Calculated properties

1. tetra-auricupride (CuAu), -2% uniaxial strain along [100]: PET-OMAD-S (machine-learned potential) (remark: without LO-TO splitting) highest zone-center phonon 198 cm⁻¹
2. Mg4CsPAs2 (space group P4/mmm), +1% biaxial strain in the (100) plane: MACE-MPA-0 (machine-learned potential) (remark: without LO-TO splitting) highest zone-center phonon 280 cm⁻¹
3. CoPt2Al4 intermetallic (space group R-3m), -1.2% biaxial strain in the (0001) plane: GGA-PBEsol (remark: without LO-TO splitting) highest zone-center phonon 356 cm⁻¹
4. calcium lanthanum platinum nitride CaLa2PtN (space group P4/mmm): HSE (remark: without LO-TO splitting) highest zone-center phonon 438 cm⁻¹
5. Mn3Co4Zn intermetallic (space group R-3m): MACE-MPA-0 (machine-learned potential) (remark: without LO-TO splitting) highest zone-center phonon 251 cm⁻¹
6. Sc2Ru4BCSi2 (space group Amm2): GGA-PBEsol (remark: without LO-TO splitting) highest zone-center phonon 596 cm⁻¹
7. ZrNi6Al intermetallic (space group P4/mmm): GGA-PBEsol (remark: without LO-TO splitting) highest zone-center phonon 337 cm⁻¹
8. Cd2Sn2As2BiSb (space group C2), at 2 GPa: r²SCAN (remark: without LO-TO splitting) highest zone-center phonon 214 cm⁻¹
9. Zn6Te5S (space group Cm), +1% biaxial strain in the (001) plane: PET-MAD-S 1.6+D3(BJ) (machine-learned potential) (remark: without LO-TO splitting) highest zone-center phonon 278 cm⁻¹
10. Cs3K2AgSb2 (space group R-3m), -4.5% biaxial strain in the (0001) plane, other dimensions held: r²SCAN (remark: without LO-TO splitting) highest zone-center phonon 181 cm⁻¹
11. ordered Ga0.5Al0.5P (space group R3m), +1.5% biaxial strain in the (0001) plane: GFN1-xTB (tight binding) (remark: without LO-TO splitting) highest zone-center phonon 361 cm⁻¹
12. ordered LiBa0.5Ca0.5As (space group P-3m1): GGA-PBEsol (remark: without LO-TO splitting) highest zone-center phonon 396 cm⁻¹